vdW-DF2 predicts that TiN(111) with 1 ML O on the next N sites, H on 1/3 of the O, and adsorbed XeF2 (coverage 1.08 per nm², reacted: split into Xe (unbound) and 2 × F (on Ti), 2 Xe-F bonds opened) (remark: an idealized termination) has a closest bonding distance of adsorbate F to surface Ti of 1.84 Å.